tetragonal NiCoFe (space group No. 107), -1% (100) biaxial strain | EAM (force field) | energy relative to the unstrained cell: 1.986 meV/atom | mean in-plane stress, positive in tension: -2.899 GPa
rhombohedral Ga₂InScO₆ (space group No. 146), +1.5% (0001) biaxial strain | DFT-r2SCAN | energy relative to the unstrained cell: 6.142 meV/atom | mean in-plane stress, positive in tension: 6.097 GPa
monoclinic AgCuK₄P₂ (space group No. 12), (100)-plane biaxial strain: +1.5%, cell clamped out of plane | SevenNet-l3i5 (machine-learned potential) | energy relative to the unstrained cell: 1.628 meV/atom | mean in-plane stress, positive in tension: 0.594 GPa
orthorhombic BC₂N (space group No. 17), -2.4% (010) biaxial strain | DFT-PBEsol | energy relative to the unstrained cell: 22.05 meV/atom | mean in-plane stress, positive in tension: -25.82 GPa